formula; space group; theory; result
InMg2Sr3; P-3m1; r²SCAN; "spectral bandwidth of optical hyperbolicity 0.00 eV; C* value in CIELAB colour space 5; CIELAB L* 84; CIE a* -4; yellowness (b*) 3; lowest of the three principal plasma energies 3.21 eV"
Ca3Pt7Si4; C2/m; r²SCAN; "spectral bandwidth of optical hyperbolicity 0.00 eV; C* value in CIELAB colour space 3; CIELAB L* 75; CIE a* 3; yellowness (b*) 0.0; lowest of the three principal plasma energies 2.57 eV"
TaPbS2; P-6m2; r²SCAN; "spectral bandwidth of optical hyperbolicity 0.11 eV; C* value in CIELAB colour space 4; CIELAB L* 70.3; CIE a* -2; yellowness (b*) 3; lowest of the three principal plasma energies 2.37 eV"
SbTeSe4; P2/m; r2SCAN+rVV10; "spectral bandwidth of optical hyperbolicity 0.00 eV; C* value in CIELAB colour space 3; CIELAB L* 76; CIE a* -3; yellowness (b*) -1; lowest of the three principal plasma energies 2.45 eV"
Ta3GaN4; Pm-3m; r²SCAN; "spectral bandwidth of optical hyperbolicity 0.00 eV; C* value in CIELAB colour space 5; CIELAB L* 96; CIE a* -1; yellowness (b*) 5; lowest of the three principal plasma energies 8.76 eV"
WTa3Te2S6; Imm2; r²SCAN; "spectral bandwidth of optical hyperbolicity 0.42 eV; C* value in CIELAB colour space 3; CIELAB L* 64; CIE a* -2; yellowness (b*) -2; lowest of the three principal plasma energies 0.52 eV"
AlHf; P4/mmm; r²SCAN; "spectral bandwidth of optical hyperbolicity 0.00 eV; C* value in CIELAB colour space 2; CIELAB L* 75; CIE a* 1; yellowness (b*) 1; lowest of the three principal plasma energies 5.31 eV"
Rh6ScP4; P-6; r²SCAN; "spectral bandwidth of optical hyperbolicity 0.00 eV; C* value in CIELAB colour space 4; CIELAB L* 76; CIE a* -3; yellowness (b*) 1; lowest of the three principal plasma energies 1.46 eV"
CoThC2; Amm2; r²SCAN; "spectral bandwidth of optical hyperbolicity 0.00 eV; C* value in CIELAB colour space 2; CIELAB L* 72.8; CIE a* 0.00; yellowness (b*) 2; lowest of the three principal plasma energies 2.62 eV"
ZnSnBi2; I-42d; r2SCAN+rVV10; "spectral bandwidth of optical hyperbolicity 0.00 eV; C* value in CIELAB colour space 3; CIELAB L* 70; CIE a* -2; yellowness (b*) -2; α_sol (flat surface) 54 %"
1T-TaTe2; P-3m1; r²SCAN; "spectral bandwidth of optical hyperbolicity 0.00 eV; C* value in CIELAB colour space 5; CIELAB L* 64; CIE a* 5; yellowness (b*) 3; lowest of the three principal plasma energies 2.71 eV"
LiCa2Ga3; Cm; r²SCAN; "spectral bandwidth of optical hyperbolicity 0.00 eV; C* value in CIELAB colour space 1; CIELAB L* 79; CIE a* 1; yellowness (b*) -1; lowest of the three principal plasma energies 2.60 eV"
HfSiS; P4/nmm; r²SCAN; "spectral bandwidth of optical hyperbolicity 0.36 eV; C* value in CIELAB colour space 2; CIELAB L* 71; CIE a* 0.00; yellowness (b*) 2; lowest of the three principal plasma energies 1.23 eV"
Ti4C3S; P63/mmc; r2SCAN+rVV10; "spectral bandwidth of optical hyperbolicity 0.00 eV; C* value in CIELAB colour space 4; CIELAB L* 72; CIE a* 4; yellowness (b*) -2; lowest of the three principal plasma energies 2.08 eV"
Cu10LaBa; Pmmm; r²SCAN; "spectral bandwidth of optical hyperbolicity 0.00 eV; C* value in CIELAB colour space 7; CIELAB L* 77.7; CIE a* 5; yellowness (b*) 4; lowest of the three principal plasma energies 3.37 eV"
InPd2Te; P-6m2; r²SCAN; "spectral bandwidth of optical hyperbolicity 0.00 eV; C* value in CIELAB colour space 7.5; CIELAB L* 80; CIE a* -5; yellowness (b*) 6; lowest of the three principal plasma energies 4.10 eV"